{"formula": "gaseous Zr(NMe2)2(OH)2⁺", "case": "doublet, cation of: bis(dimethylamido)dihydroxozirconium", "xc": "ωB97X-D3(BJ)", "angle O-Zr-O [degrees]": 126}
{"formula": "initially bare TiN(100), then modified (N replaced by 3 F: 5.6 per nm²)", "case": "recoil ejection of F from the surface, kick along the outward normal to the F atom, which has 1 F-Ti bond to the surface and lies 0.02 Å below the highest atom, 0.71 nm² cell at 0 K, one trajectory after a recoil of 8.328 eV", "xc": "r²SCAN molecular dynamics", "remark": "the fragment may still share charge with the slab where its flight was stopped", "elevation of F relative to its starting height at an elapsed time of 54.48 fs [Å]": 3.53, "elevation of F relative to its starting height at an elapsed time of 66.41 fs [Å]": 4.07}
{"formula": "a single Ir adatom on 4H-SiC(0001), with one H on each top Si atom", "xc": "HSE06+D3(BJ)//r²SCAN+rVV10", "remark": "the same calculation in r2SCAN+rVV10 missed its lab check on metal adatoms; the adatom is metastable, as it's lower once it enters or rearranges the surface; it has partly or wholly broken a bond of the surface", "adatom adsorption energy E_ads (gas-phase atom as zero, negative if bound) [eV]": -4.144}
{"formula": "clean Mo(110) surface", "case": "reaction Ru(EtCp)(NC4H4) → C11H12NRu* + H* (by C-H scission; Ru(EtCp)(NC4H4) = (ethylcyclopentadienyl)(pyrrolyl)ruthenium), 1.12 nm² cell, gas at 10 Pa", "xc": "transition-state theory on optB88-vdW//r²SCAN+rVV10", "remark": "r2SCAN+rVV10 missed its lab check on sticking probabilities; with estimated vibrations", "base-10 logarithm of the reverse rate coefficient in s⁻¹ at 250 °C": 0.1, "log10 of the reaction probability per surface collision at 250 °C": 0.0}
{"formula": "free-standing (011) slab of polar orthorhombic (Pca21) Hf₀.₅Zr₀.₅O₂ with 8 cation layers", "case": "polar axis c, Hf and Zr in alternate planes, 1×2 cell, with 1 × (O²⁻ added on the positive face and O²⁻ taken off on the negative face) per 75 Å² cell", "xc": "PBEsol on r²SCAN+rVV10 geometries", "remark": "not checked against measurements; rough, as the bare film leaves this phase", "energy change ΔE on adding charges to the faces of the bare film, per pair (negative if exothermic) [eV]": 2.502}
{"formula": "β-Si3N4(0001) with 6.0 NH2 and 6.0 NH per nm²", "case": "etch step (*N)2(*NH)SiCl + HF(g) → (*N)2(*NH)SiF + HCl(g) (HF replacing Cl), 1.50 nm² cell", "xc": "transition-state theory on HSE06-D3(BJ)//r²SCAN+rVV10", "remark": "r2SCAN+rVV10 missed its lab check on barriers", "log base 10 of the number of barrier crossings per second per open site from the gas at 25 °C and 1 Torr": -15.4, "log base 10 of the number of barrier crossings per second per open site from the gas at 250 °C and 1 Torr": -7.3, "log base 10 of the number of barrier crossings per second per open site from the gas at 600 °C and 1 Torr": -3.0, "decadic logarithm of the barrier-crossing rate constant in s⁻¹ from the adsorbed state at 25 °C": -13.1, "decadic logarithm of the barrier-crossing rate constant in s⁻¹ from the adsorbed state at 250 °C": -2.0, "decadic logarithm of the barrier-crossing rate constant in s⁻¹ from the adsorbed state at 600 °C": 3.9}
{"formula": "fluorinated wurtzite ZnO(10-10) with 11.9 F/nm²", "case": "reaction Zn(NH3)* + 2 F* → Zn vacancy + ZnF2(NH3)(g) at a top Zn atom (originally bonded to 4 F and 1 O), 1.34 nm² cell", "xc": "r²SCAN+rVV10", "remark": "not checked against measurements; the surface is metastable, as it has a lower form", "desorption energy (E_des) of the etch product [eV]": 2.93}
{"formula": "AlAs", "case": "W-on-Al substitution, with the pure elements as reservoirs", "xc": "r²SCAN with HSE06 band edges", "remark": "not checked against measurements", "formation energy with the Fermi level at midgap [eV]": 3.82, "most stable charge state with the Fermi level at midgap [e]": 1}
{"formula": "polar o-ZrO₂ with 6.25% of the cations replaced by In and 1.56% of the O sites left vacant as compensation", "case": "(001) film at -2% biaxial strain, one quasi-random Zr30In2O63 cell, single domain, axis 1 the long one and 3 along the polarization as counted from fluorite", "xc": "GGA-PBEsol", "remark": "not checked against measurements", "elastic stiffness coefficient c44 (Voigt notation) [GPa]": 79, "elastic stiffness coefficient c55 (Voigt notation) [GPa]": 85, "elastic stiffness coefficient c66 (Voigt notation) [GPa]": 122}
{"formula": "YAl₃N₄", "sg": "Cm, monoclinic", "case": "P-on-Al substitution, an ordered alloy, on the 2a site with 4 N neighbours at a mean 1.96 Å", "xc": "r²SCAN with HSE06 band edges", "remark": "a charge may not be stable; the host's gap may be too narrow", "ε(0/2+) − Ev [eV]": 2.53, "Ec − ε(0/2+) [eV]": 1.18, "ε(2−/0) − Ev [eV]": 3.32, "Ec − ε(2−/0) [eV]": 0.39, "ε(3−/2−) − Ev [eV]": 3.46, "Ec − ε(3−/2−) [eV]": 0.25}
{"formula": "amorphous HfO2 with 6.7 OH per nm²", "case": "reaction O-H* + Hf(MeCp)2Me(OMe) → O-Hf(MeCp)2Me* + MeOH (Hf(MeCp)2Me(OMe) = methoxo(methyl)bis(methylcyclopentadienyl)hafnium) at a full inhibitor layer of acetic acid (bound by AcOH + OH* → C2H3O2* + H2O; 6.7 per nm²), less one molecule per cell,, 1.19 nm² cell", "xc": "HSE06-D3(BJ)//r²SCAN+rVV10", "remark": "not checked against measurements; a surface atom is drawn up, over an unknown barrier; an unconfirmed saddle; one patch of a glass that a learned potential made", "transition-state energy referenced to the reactants at infinite separation [eV]": 0.75, "barrier height measured from the adsorbed state [eV]": 1.59, "shift of the transition-state energy by the inhibitor, inhibited less uninhibited surface, each at its best site [eV]": 1.60}
{"formula": "Al₂O₃/Al₀.₂₅Ga₀.₇₅N(0001) stack", "case": "O vacancy (charge 0; 2.9 Å into the amorphous Al2O3 from the interface at the N face (000-1) of Al0.25Ga0.75N; nearest its centre are Al at 1.5 Å, Al at 1.5 Å and Al at 2.2 Å) in a stack", "xc": "PBEsol on HSE06 geometries", "remark": "atoms' shifts narrowly missed their lab check; one small model of the interface; the glass has partly ordered", "initial-state O 1s binding energy shift due to the defect, for a single atom 2.8 Å from the defect centre [eV]": -0.42, "defect-induced chemical shift of the oxygen 1s binding energy (initial state, one atom, lower-valued of 2 environments at 2.9 Å from the defect centre) [eV]": -0.27, "initial-state O 1s core-electron binding energy shift (ΔCEBE) induced by the defect on one atom lying 2.9 Å from its centre, the higher in value of 2 classes at that radius [eV]": -0.20, "initial-state O 1s binding energy shift due to the defect, for a single atom 3.0 Å from the defect centre [eV]": -0.20, "initial-state O 1s binding energy shift due to the defect, for a single atom 3.1 Å from the defect centre [eV]": 0.06, "initial-state O 1s binding energy shift due to the defect, for a single atom 3.2 Å from the defect centre [eV]": 0.01}
{"formula": "Mg-Zr codoped zincblende AlN with 25% and 25% of the cations replaced, respectively", "case": "stress-free, one quasi-random Al24Mg12Zr12N48 cell", "xc": "r²SCAN+rVV10", "effective CN of Al": 3.9, "average bond distance of Al to its bonded neighbors [Å]": 1.911, "effective CN of Zr": 3.9, "average bond distance of Zr to its bonded neighbors [Å]": 2.062, "effective CN of Mg": 3.9, "average bond distance of Mg to its bonded neighbors [Å]": 2.081}
{"formula": "gaseous TaOI2⁻", "case": "triplet, anion of: diiodooxotantalum", "xc": "ωB97X-D3(BJ)", "remark": "a ground state's spin is unsure", "tantalum–oxygen distance [Å]": 1.728, "distance from the tantalum centre to a ligand iodine atom [Å]": 2.729, "angle I-Ta-I [degrees]": 126, "∠I–Ta–O [degrees]": 117}
{"formula": "polar orthorhombic (space group No. 29) HfO₂ with Si on 6.25% of cation sites and uncompensated V_O on 3.12% of the O sublattice", "case": "stress-free, one quasi-random Hf30Si2O62 cell, single domain, axis 1 the long one and 3 along the polarization as counted from fluorite", "xc": "r²SCAN", "remark": "not checked against measurements", "elastic stiffness coefficient c44 (Voigt notation) [GPa]": 90, "elastic stiffness coefficient c55 (Voigt notation) [GPa]": 71, "elastic stiffness coefficient c66 (Voigt notation) [GPa]": 110}
{"formula": "amorphous Ga-Zn oxide (Ga:Zn = 5:1)", "case": "Ga atom (bonded to 5 O; 3.78 Å from the defect) at interstitial H (charge -1; as H on metal; nearest metals Ga at 1.5 Å, Ga at 1.8 Å, Ga at 3.0 Å, Ga at 3.1 Å and Ga at 3.2 Å)", "xc": "r²SCAN", "remark": "such values missed their lab check; a learned potential made the glass; usually not the lowest form at this charge", "quadrupole interaction constant C_Q of the ⁷¹Ga nucleus [MHz]": 8.5, "EFG tensor asymmetry": 0.85}